Calculated properties

An O atom (bonded to 1 In, 1 Ga and 1 Zn at 1.80 to 2.10 Å) in amorphous InGaZnO$_4$ generated with a cooling rate of 3 K/ps (defect-free, quenched sample 7) was studied in r2SCAN meta-GGA (remark: such values missed their lab check; a learned potential made the glass), where its electric quadrupole coupling constant C_Q of the O-17 nucleus equals 5.62 MHz and its EFG asymmetry parameter η equals 0.58.